r2SCAN ΔSCF on r2SCAN+rVV10 geometries gives a surface Al atom (bonded to 4 O; 1.9 Å below the adsorbate-free surface's top heavy atom) beside the adsorbed product of the step SiCl3* → SiCl2* + Cl* (earlier: Si2Cl6 dissociates at its bond to SiCl3; SiCl3 = trichlorosilyl) on bare α-Al2O3(0001) (coverage 0.73 per nm²) (remark: its lab check passed, but had no case like this; its calibration, in a metal, may not carry over; the product may have lower forms) an Al 2p3/2 binding energy (referenced to the vacuum level of the adsorbate-free surface, calibrated to one measured line) of 79.83 eV.